DFT results

LAK on r2SCAN geometries gives a Zn atom (bonded to 4 O; to 5 O without the defect; 3.22 Å from the defect) at an O vacancy holding two H (charge 0; as two H on metals; the missing O was bonded to 4 Zn; nearest metals Zn at 1.6 Å, Zn at 2.1 Å, Zn at 2.1 Å, Zn at 2.7 Å and Zn at 3.5 Å) in amorphous gallium-zinc oxide (1:5 Ga:Zn) (remark: such values missed their lab check; a learned potential made the glass; includes a lasting rearrangement of the glass) a ⁶⁷Zn quadrupole coupling constant (C_Q) of -31.8 MHz. HSE06 on r2SCAN geometries gives a Zn atom (neighbours O at 1.86, 1.92, 1.98 and 1.99 Å; nearest metal Zn at 2.98 Å; 2.44 Å from the defect) at interstitial H (charge +1; as a hydroxyl; nearest metals Zn at 2.4 Å, Zn at 2.4 Å, Zn at 2.5 Å, Ga at 2.6 Å and Zn at 2.6 Å) in a-In–Ga–Zn–O with cation ratio In:Ga:Zn = 1:3:6 (remark: such values missed their lab check; a learned potential made the glass) a ⁶⁷Zn quadrupole coupling constant (C_Q) of -20.8 MHz and a η (EFG) of 0.45. r2SCAN meta-GGA gives a Zn atom (bonded to 4 O; 2.83 Å from the defect) at an O vacancy (charge 0; the missing O was bonded to 3 In and 1 Zn; nearest metals In at 2.0 Å, In at 2.1 Å, In at 2.5 Å, Zn at 2.8 Å and In at 3.0 Å) in amorphous In-Zn oxide (In:Zn = 2:1) (remark: such values missed their lab check; a learned potential made the glass; it may ionize in a larger cell) a ⁶⁷Zn quadrupole coupling constant (C_Q) of 22.0 MHz and a η (EFG) of 0.39. HSE06 on r2SCAN geometries gives a Zn atom (with a share of the trapped electrons; neighbours O at 1.86 and 2.18 Å; nearest metal Ga at 2.42 Å; 2.61 Å from the defect) at interstitial H (charge -1; as a hydroxyl; nearest metals Ga at 2.5 Å, Zn at 2.6 Å, Zn at 2.7 Å, Zn at 2.8 Å and Ga at 2.8 Å) in amorphous gallium-zinc oxide (1:2 Ga:Zn) (remark: such values missed their lab check; a learned potential made the glass; metals trap two of the electrons, and in HSE06 such forms are almost never as stable as charge +1) a ⁶⁷Zn quadrupole coupling constant (C_Q) of -48.8 MHz and a η (EFG) of 0.73. HSE06 on r2SCAN geometries gives a Zn atom (bonded to 3 O; to 4 O without the defect; 2.39 Å from the defect) at an O vacancy (charge +2; the missing O was bonded to 1 In and 2 Zn; nearest metals Zn at 2.0 Å, In at 2.1 Å, Zn at 2.4 Å, Zn at 3.4 Å and Zn at 3.4 Å) in amorphous indium-zinc oxide (1:1 In:Zn) (remark: such values missed their lab check; a learned potential made the glass; includes a lasting rearrangement of the glass) a ⁶⁷Zn quadrupole coupling constant (C_Q) of 57.7 MHz. LAK on r2SCAN geometries gives a Zn atom (bonded to 4 O; 3.32 Å from the defect) at an O vacancy with one H 3.4 Å away (charge +1; as H on metal; the missing O was bonded to 2 Ga and 1 Zn; the metals nearest to the vacant site are Ga at 1.7 Å, Ga at 2.0 Å, Zn at 2.1 Å, Ga at 3.3 Å and Zn at 3.4 Å) in amorphous gallium-zinc oxide (2:1 Ga:Zn) (remark: such values missed their lab check; a learned potential made the glass) a ⁶⁷Zn quadrupole coupling constant (C_Q) of -16.9 MHz. r2SCAN meta-GGA gives a Zn atom (bonded to 5 O; to 4 O without the defect; 2.96 Å from the defect) at an O vacancy with one H 4.0 Å away (charge -1; as H on metal; the missing O was bonded to 4 Zn; the metals nearest to the vacant site are In at 1.9 Å, Zn at 2.0 Å, Zn at 2.0 Å, Zn at 2.0 Å and In at 3.2 Å) in amorphous indium-zinc oxide (1:5 In:Zn) (remark: such values missed their lab check; a learned potential made the glass; it may ionize in a larger cell; metals trap two of the electrons, and in HSE06 such forms are almost never as stable as charge +1) a ⁶⁷Zn quadrupole coupling constant (C_Q) of -15.7 MHz and a η (EFG) of 0.88. HSE06 on r2SCAN geometries gives a Zn atom (bonded to 4 O; 3.34 Å from the defect) at interstitial H (charge -1; as a hydroxyl; nearest metals Zn at 2.3 Å, Zn at 2.5 Å, Zn at 2.7 Å, In at 2.7 Å and In at 2.7 Å) in amorphous In-Zn oxide (In:Zn = 1:3) (remark: such values missed their lab check; a learned potential made the glass; it may ionize in a larger cell; metals trap two of the electrons, and in HSE06 such forms are almost never as stable as charge +1) a ⁶⁷Zn quadrupole coupling constant (C_Q) of -25.2 MHz. HSE06 on r2SCAN geometries gives a Zn atom (bonded to 4 O; 3.85 Å from the defect) at an O vacancy holding two H (charge +2; as one H on metal and a hydroxyl; the missing O was bonded to 1 Ga and 3 Zn; nearest metals Zn at 1.9 Å, Zn at 2.0 Å, Zn at 2.3 Å, Ga at 3.1 Å and Zn at 3.4 Å) in amorphous In-Ga-Zn oxide (In:Ga:Zn = 2:1:3) (remark: such values missed their lab check; a learned potential made the glass) a ⁶⁷Zn quadrupole coupling constant (C_Q) of 31.6 MHz. r2SCAN meta-GGA gives a Zn atom (bonded to 4 O; 3.60 Å from the defect) at an O vacancy (charge +2; the missing O was bonded to 1 In and 3 Zn; nearest metals Zn at 1.9 Å, Zn at 2.3 Å, In at 2.3 Å, Zn at 2.6 Å and Zn at 2.9 Å) in amorphous indium-zinc oxide (1:2 In:Zn) (remark: such values missed their lab check; a learned potential made the glass; the sign means little, as η is near 1) a ⁶⁷Zn quadrupole coupling constant (C_Q) of 21.9 MHz and a η (EFG) of 0.97. HSE06 on r2SCAN geometries predicts that a Zn atom (bonded to 5 O; 3.93 Å from the defect) at an O vacancy with one H 2.6 Å away (charge -1; as H on metal; the missing O was bonded to 2 In and 2 Zn; the metals nearest to the vacant site are In at 1.6 Å, In at 2.0 Å, Zn at 2.2 Å, Zn at 2.3 Å and Ga at 3.4 Å) in low-density amorphous InGaZnO4 (5.24 g/cm³) (remark: such values missed their lab check; a learned potential made the glass; metals trap two of the electrons, and in HSE06 such forms are almost never as stable as charge +1) has a ⁶⁷Zn quadrupole coupling constant (C_Q) of 13.7 MHz. LAK on r2SCAN geometries gives a Zn atom (bonded to 4 O at 1.93 to 2.03 Å) in a-In–Ga–Zn–O with cation ratio In:Ga:Zn = 1:3:2 (defect-free, quenched sample 8) (remark: such values missed their lab check; a learned potential made the glass) a ⁶⁷Zn quadrupole coupling constant (C_Q) of 14.6 MHz. r2SCAN meta-GGA gives a Zn atom (bonded to 4 O; 3.24 Å from the defect) at interstitial H (charge -1; as a hydroxyl; nearest metals Zn at 2.2 Å, Zn at 2.5 Å, Ga at 2.7 Å, Ga at 2.8 Å and Ga at 3.0 Å) in amorphous gallium-zinc oxide (1:1 Ga:Zn) (remark: such values missed their lab check; a learned potential made the glass; metals trap two of the electrons) a ⁶⁷Zn quadrupole coupling constant (C_Q) of 21.8 MHz and a η (EFG) of 0.75. r2SCAN meta-GGA gives a Zn atom (bonded to 4 O; 2.92 Å from the defect) at an O vacancy (charge +2; the missing O was bonded to 1 In, 2 Ga and 1 Zn; nearest metals In at 1.9 Å, Ga at 2.2 Å, Zn at 2.2 Å, Ga at 2.3 Å and Zn at 2.9 Å) in a-In–Ga–Zn–O with cation ratio In:Ga:Zn = 2:1:1 (remark: such values missed their lab check; a learned potential made the glass) a ⁶⁷Zn quadrupole coupling constant (C_Q) of 22.9 MHz and a η (EFG) of 0.60. HSE06 on r2SCAN geometries predicts that a Zn atom (bonded to 4 O; to 5 O without the defect; 2.39 Å from the defect) at an O vacancy with one H 2.2 Å away (charge -1; as H on metal; the missing O was bonded to 2 Ga and 1 Zn; the metals nearest to the vacant site are Ga at 1.4 Å, Ga at 1.6 Å, Zn at 2.4 Å, Ga at 2.7 Å and Zn at 3.1 Å) in amorphous gallium-zinc oxide (5:1 Ga:Zn) (remark: such values missed their lab check; a learned potential made the glass; metals trap two of the electrons) has a ⁶⁷Zn quadrupole coupling constant (C_Q) of 30.8 MHz.